Q: What does LDA give for a (100) thin film of Bi1 La2 N1 (about 7 Å thick, with Y for the outermost La)?
A: The work function is 3.37 eV.